DFT results

crystal; case; theory; remark; result
wurtzite AlN with 12.5% Li and 25% Hf on the cation sublattice; stress-free, one quasi-random Al30Hf12Li6N48 cell, lowest unconstrained path found for polarization reversal in 48 formula units; r²SCAN+rVV10; not checked against measurements; energy barrier for polarization reversal 35.2 meV per formula unit
vacancy-compensated Nd-doped Pca2₁ HfO2, Nd on 6.25% of cation sites and vacancies on 1.56% of O sites; (001) film at -2% biaxial strain, one quasi-random Hf30Nd2O63 cell, uniform polarization reversal through the tetragonal structure; r²SCAN+rVV10; "not checked against measurements; the tetragonal structure is distorted"; "energy barrier for polarization reversal 75.0 meV per formula unit; E_reversed − E_initial (dopants fixed in place) 41.8 meV per formula unit; Ps along c (ΔP/2) 53.8 μC/cm²"
Be,O-codoped wurtzite Al0.75Sc0.25N with 2.08% of the cation sites occupied by Be and 2.08% of the anion sites by O; stress-free, one quasi-random Al35Sc12BeN47O cell, uniform polarization reversal through the layered hexagonal structure; r²SCAN; not checked against measurements; "energy barrier for polarization reversal 130.2 meV per formula unit; E_reversed − E_initial (dopants fixed in place) 5.3 meV per formula unit; Ps along c (ΔP/2) 116.2 μC/cm²"
vacancy-compensated In-doped Pca2₁ HfO2, In on 6.25% of cation sites and vacancies on 1.56% of O sites; (001) film at -2% biaxial strain, one quasi-random Hf30In2O63 cell, uniform polarization reversal with oxygen crossing the cation planes, through Pbcm; GGA-PBEsol; not checked against measurements; "energy barrier for polarization reversal 158.0 meV per formula unit; E_reversed − E_initial (dopants fixed in place) 10.3 meV per formula unit; Ps along c (ΔP/2) 67.4 μC/cm²"
wurtzite Al0.67Sc0.33N with 2.08% Mg and 2.08% Si on the cation sublattice; stress-free, one quasi-random Al30Sc16SiMgN48 cell, lowest unconstrained path found for polarization reversal in 48 formula units; r²SCAN+rVV10; not checked against measurements; energy barrier for polarization reversal 60.6 meV per formula unit
vacancy-compensated Lu-doped Pca2₁ HfO2, Lu on 6.25% of cation sites and vacancies on 1.56% of O sites; (111) film at +2% biaxial strain, one quasi-random Hf30Lu2O63 cell, uniform polarization reversal through the tetragonal structure; GGA-PBEsol; not checked against measurements; "energy barrier for polarization reversal 47.9 meV per formula unit; E_reversed − E_initial (dopants fixed in place) 8.8 meV per formula unit; Ps along c (ΔP/2) 45.0 μC/cm²"
o-Hf0.5Zr0.5O2 (Pca2₁, polar) with 3.12% of O sites vacant and uncompensated; (111) film at +2% biaxial strain, one quasi-random Hf16Zr16O62 cell, uniform polarization reversal with the polar and spacer layers swapping roles; r²SCAN+rVV10; "not checked against measurements; another path to the same state is lower"; energy barrier for polarization reversal 90.0 meV per formula unit
Ba/W co-substituted Pca2₁ ZrO2 (Ba on 3.12% of cation sites, W on 3.12% of cation sites); stress-free, one quasi-random Zr30BaWO64 cell, lowest unconstrained path found for polarization reversal in 32 formula units; r²SCAN+rVV10; not checked against measurements; energy barrier for polarization reversal 14.7 meV per formula unit